{"compound": "aluminum nitride", "system": "lithium–germanium defect pair (Li_Al–Ge_Al), charge +1, spin 1, about C1 symmetry, nucleus: Al with 4 N at 1.87 to 1.89 Å, 1.89 Å from the atom with the most spin, mean of 2 alike", "method": "DD-PBE0 on HSE06 geometries", "remark": "the ground state is unsure; the isotropic part lacks core polarization", "isotropic component of the aluminum-27 hyperfine interaction [MHz]": -13.3, "axial part b of the aluminum-27 hyperfine interaction (A∥ = A_iso + 2b) [MHz]": 0.61}